Simulation summary

compound & case & method & remark & shortest Zr–O bond [Å] & largest bond length d(Zr–O) [Å] & zirconium–oxygen bond distance to the adsorbate [Å] \\
\hline
hydroxylated monoclinic ZrO$_2$ ($\bar{1}$11) facet with 4.5 μ-OH groups per nm² & surface Zr atom (bonded to 6 O, and to O of the adsorbate; 1.3 Å below the adsorbate-free surface's top heavy atom) beside intact adsorbed MeSO3H, surface coverage 0.75 nm⁻² & r2SCAN+rVV10 & at best metastable, as a reacted form is lower; a bond of the surface opens & 2.05 & 2.35 & 2.27 \\